Computed values

PBEsol run on tetragonal Al2TaTi (P4/mmm), (1,1) superlattice finished: electron-phonon resistivity at 300 K = 16 uOhm cm
PBEsol run on rhombohedral germanium carbide (R-3m), +3% strain applied along the [1-100] axis (remark: doubtful) finished: electron band mass = 0.34 m0